Calculated properties

At the SevenNet-l3i5 (machine-learned potential) level, Sc2Pt3Sn in P-3m1 (remark: without LO-TO splitting) shows a highest zone-center phonon frequency of 206 cm-1.

According to PBEsol, CoPd$_{3}$Ni$_{3}$ in R3m (remark: without LO-TO splitting) has a highest zone-center phonon frequency of 293 cm-1.

At the PBEsol level, Ta$_{4}$CN$_{3}$ in P$\bar{6}$m2 (remark: without LO-TO splitting) shows a highest zone-center phonon frequency of 693 cm-1.

At the MACE-MPA-0 (machine-learned potential) level, ScTiGe$_{4}$ in Amm2 (remark: without LO-TO splitting) shows a highest zone-center phonon frequency of 262 cm-1.

According to rev-vdW-DF2, Na$_{2}$PtI$_{6}$ in R$\bar{3}$ (remark: without LO-TO splitting) has a highest zone-center phonon frequency of 173 cm-1.

According to PET-OMat-S (machine-learned potential), BaRuCoO$_{5}$ in C2/c (remark: without LO-TO splitting) has a highest zone-center phonon frequency of 646 cm-1.

At the PET-OMAD-S (machine-learned potential) level, Y5Ir4In in P4/mmm (remark: without LO-TO splitting) shows a highest zone-center phonon frequency of 218 cm-1.

At the PET-MAD-S 1.6 (machine-learned potential) level, MgZr$_{3}$ in R$\bar{3}$m (remark: without LO-TO splitting) shows a highest zone-center phonon frequency of 229 cm-1.

At the PET-OMat-S (machine-learned potential) level, tetratantalum hafnium pentacarbide in I4/mmm (remark: without LO-TO splitting) shows a highest zone-center phonon frequency of 625 cm-1.

According to PBEsol, ZrAsS in Immm (remark: without LO-TO splitting) has a highest zone-center phonon frequency of 318 cm-1.

According to MACE-MPA-0 (machine-learned potential), LaNiGeN in P4/nmm (remark: without LO-TO splitting) has a highest zone-center phonon frequency of 468 cm-1.

According to r2SCAN, V$_{2}$FeGa in Ama2 (remark: without LO-TO splitting) has a highest zone-center phonon frequency of 319 cm-1.